Simulation summary

* orthorhombic W2ZrHfSi2 [Amm2], cell parameters taken from HfTiW2Si2: PBEsol density of states within about 0.2 eV of the Fermi level 0.567 states/eV per atom